## (110)-oriented Heusler InPd2Sc surface (#225)
DFT-r2SCAN results
surface energy: 1.3 J m-2

## (10-11)-oriented HfInNTi surface (#164)
r2SCAN+rVV10 results
surface energy: 1.9 J m-2